formula, symmetry, case, theory, surface formation energy [J m-2]
Zr2GeTe, P63/mmc, (20-21) surface, r2SCAN, 1.23